Within PBEsol on HSE06 geometries, a nearest-neighbor Ba_{Hf}–Ti_{Hf} pair in monoclinic hafnium dioxide (P2_1/c, #14) (charge -1, spin 1/2, about C1 symmetry) (remark: this charge is never the stable one) is found to have a total net spin on barium atoms of 0.01 electrons, a total net spin on hafnium atoms of -0.01 electrons, a total net spin on oxygen atoms of 0.99 electrons and a total net spin on titanium atoms of 0.00 electrons.